{"formula": "rhombohedral Ti2Au3Zn3", "sg": "R3m", "xc": "r²SCAN", "average Bader charge of Ti [e]": 1.49, "average Bader charge of Au [e]": -1.16, "average Bader charge of Zn [e]": 0.17}